Calculated properties

1T-ZrTe2 (P-3m1) | PBEsol + spin-orbit coupling | ρ(300 K) 58.0 micro-ohm cm
Sc3RuPt2Ga3 (P-62m) | r2SCAN | ρ(300 K) 56.0 micro-ohm cm
HfAuGa (P-6m2) | PBEsol + spin-orbit coupling | ρ(300 K) 48.0 micro-ohm cm
ScCrRh4Al2 (P4/mmm) | PBEsol | ρ(300 K) 85.0 micro-ohm cm